Task: estimate the r2SCAN+rVV10 result for the reaction O-SiH(NMe2)2* + tBuOH → O-SiH(NMe2)(OtBu)* + HNMe2 (co-reactant's ligand exchange; following O-H* + SiH(NMe2)3 → O-SiH(NMe2)2* + HNMe2; the grafted Si is bonded to one O of the surface) on (101) surface of α-cristobalite SiO2 with 4.9 Q³ silanols per nm² (1.63 nm² cell).
Answer: change in the cell's outward dipole (after the step, with any gaseous product gone, from the surface before the step) -0.03 e Å

Q: What does rev-vdW-DF2 give for an adatom of vanadium on free-standing monolayer 2H-WS2 (remark: such values missed their lab check)?
A: The transition level above valence band (0/-1) is 2.23 eV, the transition level below conduction band (0/-1) is -0.37 eV and the transition level relative to the vacuum level (0/-1) is -3.70 eV.

Task: estimate the HSE06 result for Si dangling bond with two Si and one O back bonds near the Si(001)/HfO2 interface (0.6 Å into the Si from interface 2, the lower (001) face of Si against HfO2, total charge 0, reaction: among the atoms of Si-F + H2O, a step that breaks Si-F, Hf-O, O-Hf, Hf-O and O-H and forms Si-O, O-Hf, O-H, Hf-F and Hf-O) (remark: one path at one site in one model; an end point may not be fully relaxed; the path dips below its end; the products have a lower arrangement; not checked against measurements).
Answer: reaction energy (final less initial state) 1.34 eV

Task: estimate the PBEsol ΔSCF on r2SCAN+rVV10 geometries result for a Cl atom (bonded to P and In of the surface) of reacted ClF3 (split into Cl (on In and P), 2 × F (on In) and F (on P)) on bare InP(110) surface (coverage 0.68 per nm²) (remark: not checked against measurements; other products may be lower).
Answer: core-level Cl 2p3/2 binding-energy shift (relative to Cl bonded to 3 F in gaseous ClF3) -7.76 eV

Task: estimate the RPBE//rev-vdW-DF2 result for the reaction Al(CH3CH(CH2)CH3)2* + Ti(N(CH3)2)2Cl2* → Al(CH3CH(CH2)CH3)2Cl* + Ti(N(CH3)2)2Cl* on Al-terminated Al3Ti(110) (remark: close to its periodic image, so may depend on the cell's size; only an estimate, as no saddle converged).
Answer: activation barrier from the separately adsorbed reactants 0.93 eV

Task: estimate the r2SCAN on HSE06 geometries result for F on O's site next to Ti on Hf's site in monoclinic HfO2 in P21/c (charge 0, spin 1/2, on the O site with 3 Hf at a mean 2.08 Å, about C1 symmetry, nucleus: Ti with 6 O at 2.00 to 2.32 Å and 1 F at 2.21 Å, part of the defect and with the most spin) (remark: transition-metal guests' couplings missed their lab check; much of the isotropic part may be the PAW potential's error; the orbital term is left out, and may be large; in a test radical the isotropic part was over 25% off the all-electron value).
Answer: isotropic ⁴⁷Ti hyperfine coupling a 28.8 MHz

Task: estimate the optB86b-vdW on r2SCAN geometries result for Y diffusion via vacancies in MoSi2 in I4/mmm, no. 139 (on Mo's site, paired with a vacancy of Mo) (remark: the same calculation in r2SCAN missed its lab check; may not be converged with the cell's size; an upper bound).
Answer: activation energy of diffusion at a fixed vacancy concentration 5.12 eV

Task: estimate the r2SCAN+rVV10 result for polar orthorhombic (Pca21) ZrO2 with Sr on 6.25% of the cation sites and Nb on 12.5% of the cation sites (stress-free, one quasi-random Zr26Nb4Sr2O64 cell, uniform polarization reversal through the tetragonal structure) (remark: the tetragonal structure is distorted).
Answer: mean travel of the anions relative to the cations 0.543 Å and effective charge of an anion over its travel -1.98 e

Q: What does r2SCAN-D4/SMD//B3LYP-D4 with no outer waters give for the aqueous conversion of [Fe(C6H6O7)(H2O)3] (octahedral, quintet, ligand bound by 1 alcohol OH and 2 carboxyl O, protonated at carboxyl O and coordinated alcohol O) to [Fe(C6H6O7)(H2O)2] (trigonal bipyramidal, quintet, ligand bound by 1 alcohol OH and 2 carboxyl O, protonated at carboxyl O and coordinated alcohol O) (balanced by liquid water; ligand, in any protonation state: citrate) (remark: not checked against measurements)?
A: The standard Gibbs energy change at 25 °C is 19.2 kJ/mol.

Q: What does DD-PBE0 on HSE06 geometries give for Pd_{Ge} in rutile GeO2 in P4_2/mnm, no. 136 (charge -1, spin 1/2, about C2h symmetry, nucleus: Ge with 6 O at 1.87 to 1.92 Å, 3.42 Å from the atom with the most spin, mean of 2 alike) (remark: the isotropic part lacks core polarization)?
A: The isotropic ⁷³Ge hyperfine coupling a is -1.41 MHz and the axial ⁷³Ge hyperfine coupling b (A∥ = a + 2b) is -0.08 MHz.

Q: What does r2SCAN give for interstitial C in zinc-blende AlAs in F-43m (in the lowest form on its migration path) (remark: a rival form or path lies close; not checked against measurements)?
A: The relaxation volume (charge -2, Fermi level at the valence band top) is 4.1 Å³ and the relaxation volume (charge -2, Fermi level at the conduction band bottom) is 10.4 Å³.

Task: estimate the RPBE//rev-vdW-DF2 result for the reaction Mo(CH2CHCH2)Cp(CO)2* → Mo(CH2CCH2)Cp(CO)2* + H* on Mo(321) precovered with 10.8 H per nm² (1.67 nm² cell) (remark: an adsorbate's ring lies on the surface, and has nearly left its metal; the barrier may be too low, as DFT didn't follow the whole path; the reactant is unbound in this method, so this means little; the top lies below the separated reactants or products).
Answer: activation barrier from the adsorbed reactant -0.34 eV